Simulation summary

According to HSE06, a C$_{Si}$-C$_{i}$ pair in diamond cubic elemental silicon (charge 0, spin 1, about D2d symmetry, nucleus: Si with 1 C at 1.90 Å and 3 Si at 2.35 to 2.43 Å, 1.9 Å from the atom with the most spin, mean of 4 alike) has a net spin on the atom (in its Voronoi cell) of 0.051 electrons, a net s spin on the atom (in its PAW sphere) of 0.009 electrons, a net p spin on the atom (in its PAW sphere) of 0.006 electrons and a net d spin on the atom (in its PAW sphere) of 0.013 electrons.